## diamond cubic Si, Re_{Si} center, charge 0, spin 1/2, about D2d symmetry, nucleus: Re with 4 Si at 2.37 Å, part of the defect and with the most spin
HSE06 results
remark: transition-metal guests' couplings missed their lab check; a mean over unlike nuclei or directions; the orbital term is left out, and may be large
¹⁸⁷Re A-tensor principal component (smallest in magnitude): -51.9 MHz
intermediate-magnitude principal value of the ¹⁸⁷Re hyperfine tensor: 92.8 MHz
principal ¹⁸⁷Re hyperfine coupling constant of largest magnitude: 92.8 MHz
core-polarization part of the isotropic ¹⁸⁷Re hyperfine coupling: -1286 MHz